First-principles data

Crystal; Symmetry; Case; Method; Calculated minimum direct band gap [eV]; experiment
ordered Ge₀.₄Si₀.₆; R-3m; (11-20) biaxial strain, ε = +4.5%; GFN1-xTB (tight binding); 0.256; -
InNaSTe; I2₁2₁2₁; -; HSE06@PBE; 2.429; -
ordered MoSe₁.₇₅Te₀.₂₅; Pm; -; GW (G0W0 from PBE); 1.176; -
Ti₂N₂O; Cc; (001) biaxial strain, ε = -2.4%; PBE; 1.542; -
ordered CdS₀.₅Te₀.₅; P3m1; -; HSE06; 0.844; -
SnHf₃O₈; P-4m2; under 12 GPa; PBE; 2.823; -
Zn₂CdO₃; P3m1; -; r²SCAN; 0.369; -
Y2Ge2O5; P-3m1; -; PBEsol; 0.834; -
cubic tungsten trioxide; -; +1.5% axial strain in the [111] direction; GW (G0W0 from PBE); 1.961; unstrained WO3 (P21/c): smallest direct gap = 3.5 eV (direct optical gap, photoelectrochemical)
SnSi9; I-4; -; GFN1-xTB (tight binding); 0.842; -
Al4P3As; Cm; -; HSE06@PBE; 2.438; -
wolframite-type scandium tantalate; P2/c; (001) biaxial strain, ε = -4.5%; HSE06; 5.686; -